Formula  Case  Method  Remark  Result
dissociation of Al(CH₃CH(CH₂)CH₃)I* into AlI* and CH₃CH(CH₂)CH₃* on Al/Sc-terminated Al₃Sc(111)  -  rev-vdW-DF2  -  TS Al···C distance (bond cleavage) 2.63 angstrom; imaginary frequency of the transition state (magnitude, rigid slab) 83 cm^-1; net Bader charge on the adsorbate in the activated complex -1.04 e; ZPE correction to the forward barrier -0.03 eV
the reaction Al(CH3CH(CH2)CH3)F* → AlF* + CH3CH(CH2)CH3* on Al/Ni-terminated NiAl(110)  -  rev-vdW-DF2  -  TS Al···C distance (bond cleavage) 3.06 angstrom; imaginary frequency of the transition state (magnitude, rigid slab) 27 cm^-1; net Bader charge on the adsorbate in the activated complex 0.05 e; ZPE correction to the forward barrier -0.05 eV
Al-to-Ta transfer of CH₃CH(CH₂)CH₃ on Al-terminated Al₃Ta(110) (Al(CH₃CH(CH₂)CH₃)3Cl* + Ta(CH₃)₃Cl* → Al(CH₃CH(CH₂)CH₃)2Cl* + Ta(CH₃CH(CH₂)CH₃)(CH₃)₃Cl*)  -  rev-vdW-DF2  -  TS Al···C distance (bond cleavage) 2.39 angstrom; C···Ta distance in the TS geometry (bond making) 2.58 angstrom; imaginary frequency of the transition state (magnitude, rigid slab) 346 cm^-1; net Bader charge on the adsorbate in the activated complex -1.96 e; ZPE correction to the forward barrier 0.08 eV
reaction Al(CH3CH(CH2)CH3)3* → Al(CH3CH(CH2)CH3)2* + CH3CH(CH2)CH3* on Al-terminated θ-CuAl2(001) precovered with 21.9 Cu per nm²  supercell area of 1.83 nm²  rev-vdW-DF2  the layer has a lower arrangement that the search missed; the layer is metastable  TS Al···C distance (bond cleavage) 3.28 angstrom; imaginary frequency of the transition state (magnitude, rigid slab) 56 cm^-1; net Bader charge on the adsorbate in the activated complex 0.24 e; ZPE correction to the forward barrier -0.02 eV
reaction AlH(EtCp)* → AlH* + (EtCp)* on Al/Ir-terminated IrAl(110)  -  rev-vdW-DF2  -  TS Al···C distance (bond cleavage) 2.51 angstrom; imaginary frequency of the transition state (magnitude, rigid slab) 133 cm^-1; net Bader charge on the adsorbate in the activated complex 0.68 e; ZPE correction to the forward barrier -0.02 eV
the reaction Al(C2H5)3* → Al(C2H5)2* + C2H5* on Al/Rh-terminated RhAl(110)  -  rev-vdW-DF2  -  TS Al···C distance (bond cleavage) 2.68 angstrom; imaginary frequency of the transition state (magnitude, rigid slab) 129 cm^-1; net Bader charge on the adsorbate in the activated complex 0.14 e; ZPE correction to the forward barrier -0.02 eV